First-principles data

When the reaction Ni(PF3)4* → Ni(PF3)3* + PF3* on Ni/Si-terminated NiSi(111) precovered with 3.9 CH3 per nm² (simulation cell of 1.54 nm² in the surface plane) is calculated with RPBE//rev-vdW-DF2 (remark: the barrier may be too high, as the path starts above the reactants' lowest state), the energy of the transition state relative to the gas-phase reactant is 2.80 eV.
When the aqueous cleavage of the Si-As bond of SiH2(OH)-AsH2 (a cluster model of arsenic-doped silicon) by acid hydrolysis with H3O⁺ (with 3 extra explicit water molecules and 1 M etchant, via an associative route) is calculated with r²SCAN-D4/SMD//B3LYP-D4 (remark: this method missed its lab check; probably too high, as the hydronium must stay beside the bond), the Gibbs energy barrier at 25 °C (largest rise from the reactants or any minimum reached first) is 72.8 kJ/mol and the log10 of the Eyring rate per bond in s⁻¹ (25 °C, 1 mol/L of etchant) is 0.0.
We ran PBEsol on SiC (space group F-43m) (under uniaxial compression along [110], all other stress components relaxed) and found that its true compressive stress (at 12% compressive strain) is 74.4 GPa.
We ran transition-state theory on RPBE with PBEsol's prefactor on an isolated Au adatom at the A step of stepped Ru(0001) (square microfacet) (remark: the same calculation in r2SCAN+rVV10 missed its lab check on barriers) and found that its rate per path of hopping along the step's foot (25 °C) is 5.8e+06 s⁻¹, its rate per path of hopping along the step's foot (100 °C) is 8e+07 s⁻¹, its rate per path of hopping along the step's foot (250 °C) is 1.6e+09 s⁻¹ and its rate per path of hopping along the step's foot (400 °C) is 8.4e+09 s⁻¹.
We ran PBEsol on HSE06 geometries on Ti on Hf's site next to a vacancy of O in HfSiO4 (space group I41/amd) (charge +1, spin 1/2, about Cs symmetry, nucleus: Ti with 7 O at 2.02 to 2.50 Å, part of the defect and with the most spin) (remark: transition-metal guests' couplings missed their lab check; the orbital term is left out, and may be large) and found that its axial ⁴⁷Ti hyperfine coupling b (A∥ = a + 2b) is 14.5 MHz.
When Sb on Si's site in NbSi2 (space group P6222) (rich limits set by the pure elements or spontaneous vacancies, ignoring other compounds) is calculated with r2SCAN (remark: not checked against measurements), the solution energy (Nb-rich, Sb from bulk Sb) is 0.71 eV and the solution energy (Si-rich, Sb from bulk Sb) is 1.51 eV.
When the second transition state in the aqueous cleavage of the Si-O bond of Si(OH)2-O in the ring Si(OH)2O(SiH2O)2 (a cluster model of strained SiO2) by two HF (3 further explicit waters, etchant at 1 mol/L, its parts already together, associative path; at this point: Si-O breaks and 3 H transfers) is calculated with B3LYP-D4/C-PCM, the Si-O distance (bond to the leaving group) is 1.942 Å and the magnitude of the imaginary frequency is 555 cm-1.
When a C atom (in C5H5Co; bonded to H, 2 C and Co; one of 5 alike) of the adsorbed product of the step CoCp2 → Co(C5H5)* + C5H5* on uncovered (110) face of tungsten (surface coverage 0.88 nm⁻²) is calculated with RPBE ΔSCF on r²SCAN+rVV10 geometries (remark: not checked against measurements; the product may have lower forms), the core-level C 1s binding-energy shift (relative to C bonded to 4 H in gaseous CH4, after adding the adsorbate-free surface's work function) is -1.68 eV.
When V(O)-Sc(Hf) in baddeleyite-type HfO2 (oxygen site having 4 hafnium neighbours, mean distance 2.20 Å, excess of spin-up over spin-down worth 1 μB at charge 0 and 0 μB at charge -1, charge 0 relaxed to a metastable form) is calculated with HSE06 + one-dimensional multiphonon theory (remark: such values missed their lab check badly, and real capture can be far faster), the direct multiphonon capture cross-section at 300 K (electron capture at charge 0) is 1.8e-16 cm², the direct multiphonon capture cross-section at 150 K (electron capture at charge 0) is 1e-16 cm², the direct multiphonon capture cross-section at 450 K (electron capture at charge 0) is 3.1e-16 cm², the direct multiphonon capture coefficient at 300 K (electron capture at charge 0) is 1.7e-09 cm³/s and the activation energy of the capture cross-section near 300 K (electron capture at charge 0) is 0.03 eV.
We ran r2SCAN on an O atom (bonded to 3 Ga; 3.82 Å from the defect) at interstitial H (charge -1; as H on metal; nearest metals Ga at 1.7 Å, Ga at 1.8 Å, Ga at 2.8 Å, Ga at 3.0 Å and Ga at 3.6 Å) in amorphous Ga-Zn oxide (Ga:Zn = 5:1) (remark: not checked against measurements; a learned potential made the glass; usually not the lowest form at this charge; includes a lasting rearrangement of the glass; without the cell's charged background, about 0.2 eV higher per unit of positive charge; with the core hole its sign may differ) and found that its initial-state O 1s binding-energy shift (relative to its element's mean in the defect-free film) is 0.70 eV and its initial-state O 1s binding-energy shift (relative to the same atom without the defect) is -0.01 eV.
When bulk BP (F-43m) in which 1.56% of the phosphorus sites are occupied by carbon (impurity density 6.7×10²⁰ cm⁻³) (neutral dopants in a periodic supercell, undoped r2SCAN lattice parameters, without SOC) is calculated with LAK on r²SCAN geometries (remark: not checked against measurements), the dopant scattering potential for holes (rms matrix element times cell volume, between states 0.60 Å⁻¹ apart and 0.33 eV from the band edge) is 16 eV Å³.
We ran ωB97M-V/C-PCM//B3LYP-D4 with no outer waters on the reaction [Mn(H2O)6]³⁺ + C2H4NO2⁻ ⇌ [Mn(C2H5NO2)(OH)(H2O)4]²⁺ + H2O in aqueous solution (ligand, in any protonation state: glycinate) (remark: the same calculation in ωB97M-V/SMD missed its lab check) and found that its log10 of the binding constant at 25 °C is 43.7.
When a surface Si atom (bonded to H and 3 Si, and to B of the adsorbate; level with the adsorbate-free surface's top heavy atom) beside intact adsorbed BH3 on Si(111) slab with every first-layer Si singly terminated by H (surface coverage 0.87 nm⁻²) is calculated with r²SCAN ΔSCF on r²SCAN+rVV10 geometries (remark: its lab check passed, but had no case like this), the core-level Si 2p3/2 binding energy (from the vacuum level of the adsorbate-free surface, calibrated to one measured line) is 104.91 eV, the core-level Si 2p3/2 binding-energy shift (relative to the substrate's own line) is 0.91 eV, the initial-state part of the Si 2p3/2 shift (relative to the substrate's own line) is 0.72 eV and the final-state (screening) part of the Si 2p3/2 shift (relative to the substrate's own line) is 0.19 eV.
We ran HSE06-D3(BJ)//r²SCAN+rVV10 with a CCSD(T) cluster correction on the etch step (*N)2(*NH)Si(OH) + H2O(g) + H2O(g) → (*N)(*NH)Si(OH)2 + *NH + H2O(g) (H2O breaking the Si-N back bond (to *N), with a second H2O as the proton's relay) on β-Si3N4(0001) surface with 6.0 NH2 groups and 6.0 NH groups per nm² (periodic slab with a lateral area of 1.50 nm²) (remark: r2SCAN+rVV10 missed its lab check on barriers; a lower path may exist) and found that its activation barrier (from the adsorbed state) is 2.18 eV, its transition-state energy (relative to the separated reactants) is 1.22 eV, its reverse barrier (from the adsorbed products) is 0.52 eV and its overall barrier (largest rise from any state to a later one, desorption included) is 2.18 eV.
When amorphous indium gallium zinc oxide (In:Ga:Zn = 1:1:4 in atomic ratio) with interstitial hydrogen (Δμ = 0 relative to ½H2, E_F = CBM, sample 5 with 156 atoms) is calculated with DD-PBE0 (remark: a learned potential made the glass; not checked against measurements), the formation energy at the most stable site (charge -1, counting only the hydride at -1) is 0.19 eV.
We ran PBEsol on randomly placed F atoms on Ni sites in NiAl (space group Pm-3m) (6.1 per 100 lattice sites, or 12% of the Ni sites) (remark: many defects may have changed form on relaxing) and found that its density is 5.62 g/cm³ and its volume change from the perfect crystal with as many sites (uncertain by 0.5 points or more) is 2.1 %.